Calculated properties

the water-solvated [B(C3H3O4)(OH)2(H2O)] complex (tetrahedral, singlet, ligand bound by 1 carboxyl O, protonated at carboxyl O; ligand, in any protonation state: malonate) was studied in B3LYP-D4/C-PCM with no outer waters, where its bond length from B to the ligand's carboxyl O equals 1.490 Å, its bond length from B to hydroxide equals 1.403 Å and its bond length from B to water equals 1.686 Å.